Calculated properties

According to HSE06 + spin-orbit coupling, positive charge carriers (holes) in Ba$_{2}$LaTaO$_{6}$ [P2$_{1}$/c] has a Seebeck coefficient at 300 K and a carrier concentration of 1e+18 cm⁻³ of 753 μV/K, a Seebeck coefficient at 300 K and a carrier concentration of 1e+19 cm⁻³ of 555 μV/K, a Seebeck coefficient at 300 K and a carrier concentration of 1e+20 cm⁻³ of 357 μV/K and a Seebeck coefficient at 300 K and a carrier concentration of 1e+21 cm⁻³ of 165 μV/K.

According to r2SCAN + spin-orbit coupling, n-type conduction in BaSbSe$_{2}$F [P$\bar{1}$] has a Seebeck coefficient at 300 K and a carrier concentration of 1e+18 cm⁻³ of -483 μV/K, a Seebeck coefficient at 300 K and a carrier concentration of 1e+19 cm⁻³ of -285 μV/K, a Seebeck coefficient at 300 K and a carrier concentration of 1e+20 cm⁻³ of -100 μV/K and a Seebeck coefficient at 300 K and a carrier concentration of 1e+21 cm⁻³ of -46 μV/K.

According to HSE06 + spin-orbit coupling, positive charge carriers (holes) in Cs$_{2}$S$_{2}$ [Immm] has a Seebeck coefficient at 300 K and a carrier concentration of 1e+18 cm⁻³ of 549 μV/K, a Seebeck coefficient at 300 K and a carrier concentration of 1e+19 cm⁻³ of 352 μV/K, a Seebeck coefficient at 300 K and a carrier concentration of 1e+20 cm⁻³ of 169 μV/K and a Seebeck coefficient at 300 K and a carrier concentration of 1e+21 cm⁻³ of 54 μV/K.

At the HSE06 + spin-orbit coupling level, n-type conduction in La$_{2}$O$_{3}$ [R$\bar{3}$c] shows a Seebeck coefficient at 300 K and a carrier concentration of 1e+18 cm⁻³ of -420 μV/K, a Seebeck coefficient at 300 K and a carrier concentration of 1e+19 cm⁻³ of -228 μV/K, a Seebeck coefficient at 300 K and a carrier concentration of 1e+20 cm⁻³ of -79 μV/K and a Seebeck coefficient at 300 K and a carrier concentration of 1e+21 cm⁻³ of -49 μV/K.

At the r2SCAN + spin-orbit coupling level, holes in CaCuScSeS2 [Cmcm] (remark: The undoped crystal's own electrons and holes change the coefficient by 10 μV/K or more up to 10¹⁸ per cm³ at 900 K, and the second set's often at heavier doping and lower temperature too. Those values hang on the gap, and on giving electrons and holes the same relaxation time. r2SCAN usually makes a gap too narrow. HSE06 gives these bands a gap of 1.64 eV) shows a Seebeck coefficient at 300 K and a carrier concentration of 1e+18 cm⁻³ of 532 μV/K, a Seebeck coefficient at 300 K and a carrier concentration of 1e+19 cm⁻³ of 338 μV/K, a Seebeck coefficient at 300 K and a carrier concentration of 1e+20 cm⁻³ of 172 μV/K and a Seebeck coefficient at 300 K and a carrier concentration of 1e+21 cm⁻³ of 62 μV/K.

According to r2SCAN + spin-orbit coupling, positive charge carriers (holes) in PdPt$_{3}$Se$_{8}$ [R$\bar{3}$m] (remark: The undoped crystal's own electrons and holes change the coefficient by 10 μV/K or more up to 10²⁰ per cm³ at 300 K, up to 10²⁰ at 600 K and up to 10²¹ at 900 K, and the second set's often at heavier doping and lower temperature too. Those values, of which some even have their sign reversed, hang on the overlap, and on giving electrons and holes the same relaxation time. r2SCAN can close a real gap. HSE06 gives these bands a gap of 0.06 eV) has a Seebeck coefficient at 300 K and a carrier concentration of 1e+18 cm⁻³ of -22 μV/K, a Seebeck coefficient at 300 K and a carrier concentration of 1e+19 cm⁻³ of -18 μV/K, a Seebeck coefficient at 300 K and a carrier concentration of 1e+20 cm⁻³ of 19 μV/K and a Seebeck coefficient at 300 K and a carrier concentration of 1e+21 cm⁻³ of 46 μV/K.

According to HSE06 + spin-orbit coupling, positive charge carriers (holes) in MgGaAlSe$_{4}$ [I$\bar{4}$] has a Seebeck coefficient at 300 K and a carrier concentration of 1e+18 cm⁻³ of 611 μV/K, a Seebeck coefficient at 300 K and a carrier concentration of 1e+19 cm⁻³ of 414 μV/K, a Seebeck coefficient at 300 K and a carrier concentration of 1e+20 cm⁻³ of 226 μV/K and a Seebeck coefficient at 300 K and a carrier concentration of 1e+21 cm⁻³ of 89 μV/K.

According to r2SCAN + spin-orbit coupling, positive charge carriers (holes) in CaTeO$_{4}$ [Pbcn] (remark: The holes are so heavy that they may hop rather than move in bands, which the calculation assumes) has a Seebeck coefficient at 300 K and a carrier concentration of 1e+18 cm⁻³ of 713 μV/K, a Seebeck coefficient at 300 K and a carrier concentration of 1e+19 cm⁻³ of 515 μV/K, a Seebeck coefficient at 300 K and a carrier concentration of 1e+20 cm⁻³ of 319 μV/K and a Seebeck coefficient at 300 K and a carrier concentration of 1e+21 cm⁻³ of 141 μV/K.

According to r2SCAN + spin-orbit coupling, positive charge carriers (holes) in SrGa$_{2}$O$_{4}$ [P2$_{1}$/c] (remark: The holes are so heavy that they may hop rather than move in bands, which the calculation assumes) has a Seebeck coefficient at 300 K and a carrier concentration of 1e+18 cm⁻³ of 744 μV/K, a Seebeck coefficient at 300 K and a carrier concentration of 1e+19 cm⁻³ of 545 μV/K, a Seebeck coefficient at 300 K and a carrier concentration of 1e+20 cm⁻³ of 345 μV/K and a Seebeck coefficient at 300 K and a carrier concentration of 1e+21 cm⁻³ of 131 μV/K.

According to HSE06 + spin-orbit coupling, n-type conduction in Ag$_{3}$O [P$\bar{3}$1m] has a Seebeck coefficient at 300 K and a carrier concentration of 1e+18 cm⁻³ of -116 μV/K, a Seebeck coefficient at 300 K and a carrier concentration of 1e+19 cm⁻³ of -132 μV/K, a Seebeck coefficient at 300 K and a carrier concentration of 1e+20 cm⁻³ of -86 μV/K and a Seebeck coefficient at 300 K and a carrier concentration of 1e+21 cm⁻³ of -16 μV/K.

At the HSE06 + spin-orbit coupling level, n-type conduction in MgH$_{4}$C$_{4}$O$_{6}$ [C2/c] shows a Seebeck coefficient at 300 K and a carrier concentration of 1e+18 cm⁻³ of -716 μV/K, a Seebeck coefficient at 300 K and a carrier concentration of 1e+19 cm⁻³ of -518 μV/K, a Seebeck coefficient at 300 K and a carrier concentration of 1e+20 cm⁻³ of -319 μV/K and a Seebeck coefficient at 300 K and a carrier concentration of 1e+21 cm⁻³ of -122 μV/K.

At the r2SCAN + spin-orbit coupling level, positive charge carriers (holes) in Ba$_{6}$Te$_{2}$Se$_{3}$S [C2/m] shows a Seebeck coefficient at 300 K and a carrier concentration of 1e+18 cm⁻³ of 462 μV/K, a Seebeck coefficient at 300 K and a carrier concentration of 1e+19 cm⁻³ of 271 μV/K, a Seebeck coefficient at 300 K and a carrier concentration of 1e+20 cm⁻³ of 123 μV/K and a Seebeck coefficient at 300 K and a carrier concentration of 1e+21 cm⁻³ of 46 μV/K.

According to HSE06 + spin-orbit coupling, positive charge carriers (holes) in HfS$_{2}$ [P6$_{3}$/mmc] has a Seebeck coefficient at 300 K and a carrier concentration of 1e+18 cm⁻³ of 583 μV/K, a Seebeck coefficient at 300 K and a carrier concentration of 1e+19 cm⁻³ of 390 μV/K, a Seebeck coefficient at 300 K and a carrier concentration of 1e+20 cm⁻³ of 217 μV/K and a Seebeck coefficient at 300 K and a carrier concentration of 1e+21 cm⁻³ of 59 μV/K.

At the r2SCAN + spin-orbit coupling level, n-type conduction in CsMgF$_{3}$ [Pm$\bar{3}$m] shows a Seebeck coefficient at 300 K and a carrier concentration of 1e+18 cm⁻³ of -390 μV/K, a Seebeck coefficient at 300 K and a carrier concentration of 1e+19 cm⁻³ of -201 μV/K and a Seebeck coefficient at 300 K and a carrier concentration of 1e+20 cm⁻³ of -62 μV/K.

According to r2SCAN + spin-orbit coupling, holes in LaAsTe [Pnma] (remark: The undoped crystal's own electrons and holes change the coefficient by 10 μV/K or more up to 10¹⁸ per cm³ at 300 K, up to 10¹⁹ at 600 K and up to 10²⁰ at 900 K, and the second set's often at heavier doping and lower temperature too. Those values hang on the gap, and on giving electrons and holes the same relaxation time. r2SCAN usually makes a gap too narrow. HSE06 gives these bands a gap of 0.39 eV) has a Seebeck coefficient at 300 K and a carrier concentration of 1e+18 cm⁻³ of 414 μV/K, a Seebeck coefficient at 300 K and a carrier concentration of 1e+19 cm⁻³ of 301 μV/K, a Seebeck coefficient at 300 K and a carrier concentration of 1e+20 cm⁻³ of 124 μV/K and a Seebeck coefficient at 300 K and a carrier concentration of 1e+21 cm⁻³ of 27 μV/K.

According to HSE06 + spin-orbit coupling, holes in AgHg2BS4 [Pmn21] has a Seebeck coefficient at 300 K and a carrier concentration of 1e+18 cm⁻³ of 569 μV/K, a Seebeck coefficient at 300 K and a carrier concentration of 1e+19 cm⁻³ of 372 μV/K, a Seebeck coefficient at 300 K and a carrier concentration of 1e+20 cm⁻³ of 187 μV/K and a Seebeck coefficient at 300 K and a carrier concentration of 1e+21 cm⁻³ of 63 μV/K.